With Boltzmann equation in r2SCAN, with Si's mass set to 72.6, we obtain for TiLi4SiO6 in Cm, no. 8 (temperature: 300, mass of: Si, mass: 72.6) a r2SCAN Boltzmann-transport lattice thermal conductivity κ_lat at 300 K, averaged over x, y and z, with the mass of one element artificially changed of 9.33 W m-1 K-1, a lattice thermal conductivity along the most conductive direction at 300 K (BTE, r2SCAN, atomic mass of one element changed) of 11.50 W m-1 K-1, a r2SCAN BTE phonon thermal conductivity κph in the direction of poorest heat conduction at 300 K, with one element assigned a different mass of 8.17 W m-1 K-1, a ratio of κph along the most conductive direction to that along the least conductive at 300 K with one element assigned a different mass (Boltzmann transport, r²SCAN meta-GGA) of 1.41, an isotopically pure average lattice thermal conductivity at 300 K (r2SCAN, BTE, one element's mass changed) of 9.44 W m-1 K-1 and an average frequency-normalised phonon broadening at 300 K from Boltzmann transport in r2SCAN with a modified mass for one element of 1.7 %. With r2SCAN+rVV10, we obtain for Zr2N2ICl in Pmmn, no. 59 a minimum energy separation to the next conduction band for states near the CBM of 0.00 eV, a minimum energy spacing between the highest and second-highest valence bands near the band edge of 0.04 eV and an average in-plane hole effective mass of 0.34 m₀. With r2SCAN, we obtain for ZnCaSrO3 in Cmcm, no. 63 a computed band gap of 3.0 eV. Calculations on PbAl2S4 in I-4 with r2SCAN+rVV10 yield a highest zone-centre vibrational wavenumber excluding the longitudinal-optical (LO) shift of 464 1/cm, a wavenumber of the most intense Raman band in the 120–400 cm⁻¹ region of 162 1/cm, a scattering efficiency S of the strongest band at Raman shifts from 120 to 400 cm⁻¹ of 623.8 10⁻⁹ per cm and steradian, a combined scattering efficiency of all Raman peaks from 120 to 400 cm⁻¹ (longitudinal optical phonons omitted) of 1386.4 10⁻⁹ per cm and steradian and an integrated intensity of the strongest Raman peak between 120 and 400 cm⁻¹ relative to the whole spectrum of 23 %. With optB86b-vdW, we obtain for WI2F6 in Fmmm, no. 69 a volume per atom of 21 A^3/atom. Calculations on In2Se3 (diindium triselenide) in Cc, no. 9 (temperature: 300) with Boltzmann equation in PET-MAD, on a structure that the potential relaxed and DFT didn't yield a wave-like tunneling fraction of κL at 300 K from the Boltzmann transport equation with a machine learning potential of 7 %, a fraction of the scattering of heat-carrying phonons arising from four-phonon (4ph) processes at 300 K in a Boltzmann transport calculation with a machine learning interatomic potential (MLIP) of 9 % and a mean free path above which phonons carry half of the heat at 300 K (Boltzmann transport, machine-learned potential) of 51.6 nm. With r2SCAN+rVV10, we obtain for AlYS3 in Ama2, no. 40 a hole effective mass in the heaviest direction of 5.96 m₀, a splitting between the top two valence bands at the VBM of 0.21 eV, a minimum energy separation to the next conduction band for states near the CBM of 0.00 eV, a minimum energy spacing between the highest and second-highest valence bands near the band edge of 0.10 eV, an energy separation between the CBM and the opposite-spin conduction band edge of 0.00 eV and a splitting between the spin-up and spin-down valence band maxima of 0.00 eV. With r2SCAN, we obtain for skutterudite cobalt triarsenide a magnetization M of 0.0 Bohr magnetons per atom.